Simulation summary

| formula | symmetry | functional | strongest infrared line [cm-1] | strongest infrared line's intensity [km/mol] | total infrared intensity [km/mol] | highest polar longitudinal frequency [cm-1] |
|---|---|---|---|---|---|---|
| CdAu₂F₈ | P4/mcc | DFT (r2SCAN) | 564 | 680 | 1977 | 632 |
| KCO₂N₅ | P2₁/c | DFT (r2SCAN) | 1419 | 366 | 1810 | 1563 |
| BiSbS3 | Pnma | r2SCAN+rVV10 and r2SCAN | 117 | 1680 | 3834 | 314 |
| Sr₂ScRuO₆ | C2/m | r2SCAN and HSE06 | 289 | 2315 | 14975 | 782 |
| SnGe₂F₆ | C2/c | r2SCAN+rVV10 and r2SCAN | 330 | 557 | 3111 | 580 |
| Cs4Bi2MnCl12 | R-3m | r2SCAN+U+rVV10 and HSE06 | 218 | 1623 | 3455 | 295 |
| CsMnAs | P4/nmm | r2SCAN+rVV10 and HSE06 | 199 | 314 | 390 | 229 |
| Ba₂MoO₅ | P1 | DFT (r2SCAN) | 783 | 869 | 5006 | 895 |
| MgSeO₃ | Pnma | DFT (r2SCAN) | 660 | 588 | 2964 | 823 |
| VP2S6 | P1 | r2SCAN+rVV10 and HSE06 | 583 | 1161 | 5824 | 620 |
| CuAuS | Cmcm | DFT (r2SCAN) | 324 | 104 | 273 | 395 |
| Cs₃CoBr₅ | I4/mcm | r2SCAN+U+rVV10 and HSE06 | 240 | 163 | 495 | 256 |
| HfZrO₄ | P2₁ | DFT (r2SCAN) | 394 | 1193 | 6882 | 790 |
| WMoSe3S | P-6m2 | r2SCAN+rVV10 and r2SCAN | 290 | 90.1 | 118 | 423 |
| KYTe₂ | R3̄m | r2SCAN+rVV10 and r2SCAN | 131 | 653 | 805 | 197 |
| Ag₂CuVTe₄ | P4̄2m | r2SCAN+rVV10 and r2SCAN | 77 | 45.3 | 165 | 277 |
| RhRuF₆ | R3̄ | r2SCAN and HSE06 | 547 | 1263 | 2175 | 631 |
| BaCu₂(PO₄)₂ | P1̄ | r2SCAN and HSE06 | 1024 | 1161 | 7621 | 1181 |
| BaVSi₂O₇ | Cmcm | r2SCAN+U and HSE06 | 937 | 2102 | 8193 | 1283 |
| Mg₁₄ZnCrO₁₆ | Pmmm | r2SCAN+U and HSE06 | 411 | 4452 | 19313 | 718 |
| Sr₂Ca₂As₂O | I4/mmm | r2SCAN+rVV10 and r2SCAN | 389 | 1359 | 3588 | 431 |
| AgPS₂ | C2/c | DFT (r2SCAN) | 385 | 290 | 867 | 500 |
| Ba₂LaMoO₆ | C2/m | r2SCAN+U and HSE06 | 491 | 2466 | 13421 | 718 |
| GaTiSbO₆ | P4₂nm | DFT (r2SCAN) | 257 | 2176 | 11294 | 794 |